First-principles data

crystal  space group  system  method  atomic volume [Å³ per atom]
Hg3S2Se  P3m1  pressure: 2 GPa  PET-OMAD-S (machine-learned potential)  26